crystal & symmetry & case & method & remark & net magnetic moment μ [μ_B/atom] \\
\hline
tetragonal MoCoPt$_{2}$ & P4/mmm & - & v2-sregTM & - & 0.55 \\
orthorhombic VRhCoPt & Pmmm & - & MS-PBEl & doubtful & 0.20 \\
trigonal RuRh$_{4}$Ni$_{5}$ & P3m1 & - & r²SCAN-L & - & 0.43 \\
TiFeRhGe & F-43m & - & DFT-PBEsol & - & 0.25 \\
tetragonal CoNi$_{2}$Zn & P4/mmm & - & WC & - & 0.61 \\
Sr3NiAs2O9 & P-3m1 & on the lattice of Sr3NiSb2O9 & HSE03 & - & 0.13 \\
FeBi2 & I4/mcm & spins up-up-down-down & OFR2 & - & 0.00 \\
tetragonal Ag$_{2}$Cu$_{2}$O$_{3}$ & I4$_{1}$/amd & - & PBEsol+SOC & doubtful & 0.07 \\
SrOsF6 & R-3 & - & DFT-PBEsol & - & 0.25 \\
tetragonal Sn$_{2}$Pd$_{2}$U & I4/mmm & - & PBEsol+SOC & - & 0.00 \\
tetragonal CaNiO$_{2}$ & P4/mmm & - & DFT-PBEsol & - & 0.12 \\
tetragonal BaCaMnO$_{4}$ & I4mm & +1% uniaxial strain parallel to [001] & r²SCAN-L & - & 0.00 \\
rhombohedral Cr$_{2}$TaNbC$_{4}$ & R3m & 30% unlike-species pairs, R3m ordering & DFT-PBEsol & - & 0.35 \\
monoclinic Hf$_{2}$VS$_{2}$Se$_{4}$ & Cm & at the lattice parameters of Hf$_{2}$TaS$_{2}$Se$_{4}$ & rev-vdW-DF2 & - & 0.12 \\
trigonal Ti$_{3}$V$_{3}$C$_{4}$ & P3m1 & - & DFT-HSE06 & - & 0.14 \\
trigonal WCrSi$_{3}$C$_{5}$ & P3m1 & at the lattice parameters of WTiSi$_{3}$C$_{5}$ & DFT-r2SCAN & - & 0.19 \\
tetragonal Sr$_{2}$FeAsO$_{6}$ & I4/m & alternating spin-up and spin-down (001) planes & PBEsol+SOC & - & 0.00 \\
tetragonal VFe$_{3}$ & I4/mmm & at the lattice parameters of VPt$_{3}$ & r²SCAN+rVV10 & doubtful & 1.49 \\
Fe2MnPd & Fm-3m & at 10 GPa & DFT-PBEsol & doubtful & 1.86 \\
tetragonal CoCuAg & I4mm & 8 GPa & r²SCAN+rVV10 & - & 0.59 \\
tetragonal V$_{2}$GaS$_{4}$ & I4$_{1}$/amd & +2% uniaxial strain parallel to [110] & DFT-PBEsol & - & 0.00 \\
tetragonal Co$_{3}$Al$_{4}$ & I4/mmm & -0.75% equibiaxial strain in (001) & DFT-HSE06 & - & 0.51 \\
cubic Mn$_{3}$Sn & Pm-3m & - & DFT-PBEsol & not the ground state & 1.50 \\
FeRh4CuGa2 & P4/mmm & - & PBEsol+SOC & - & 0.57 \\
triclinic Fe$_{9}$Al$_{8}$In$_{4}$ & P1 & (100) plane strained biaxially by +2.25%, remaining dimensions unchanged & DFT-HSE06 & - & 0.99 \\
orthorhombic NiMoO$_{4}$ & Cmcm & parallel magnetic moments & DFT-PBEsol & - & 0.33 \\
monoclinic ScMnCl$_{5}$ & C2/c & ↑↑↓↓ & DFT-HSE06 & - & 0.00 \\
tetragonal IrPt$_{4}$Ni$_{3}$ & I4/mmm & - & DFT-HSE06 & - & 0.52 \\
Tl2MnSiSe4 & I-42m & - & DFT-PBEsol & - & 0.00 \\
HfFe2Al & Fm-3m & -1% uniaxial strain along [110] & DFT-HSE06 & - & 0.25 \\
triclinic Rh$_{4}$Pt$_{6}$NiRu & P-1 & - & vdW-DF2 & - & 0.01 \\
orthorhombic Eu$_{4}$MgZn$_{3}$Ge$_{4}$ & Imm2 & - & DFT-HSE06 & - & 2.34 \\